{"compound": "unsupported (111) nanosheet comprising 5 cationic layers of m-Hf0.5Zr0.5O2 (P21/c)", "system": "Hf and Zr in alternate planes, with 1 HCl taken up on each face per 49 Å² cell", "method": "PBEsol on r²SCAN+rVV10 geometries", "remark": "not checked against measurements", "surface energy (mean of both faces, relative to the crystal and free HCl at 0 K) [J/m2]": 0.75, "energy relative to the bulk monoclinic (P21/c) phase and free HCl at 0 K [meV per cation]": 228.1, "energy change from the bare film (per HCl taken up, negative if favorable) [eV]": -1.815}
{"compound": "ring-C6 adsorbed on Mo(321)", "system": "ring-C6: a ring of bare carbon atoms", "method": "optB88-vdW//rev-vdW-DF2", "remark": "the same calculation in rev-vdW-DF2 missed its lab check", "formation energy (against CH4(g) and H2(g)) [eV]": 8.58}